DFT results

RPBE predicts that Si substituting for Ti at the (101) twin boundary in C54 TiSi2 (1.24 solute atoms per nm², with a the shortest axis and c the longest) (remark: not checked against measurements) has an E_seg (best site, relative to the matching site in bulk TiSi2, negative if bound) of -0.52 eV.